| formula | space group | functional | enthalpy of formation [eV per atom] |
|---|---|---|---|
| Ba2ScTaO6 | P4/mmm | r2SCAN meta-GGA | -3.47 |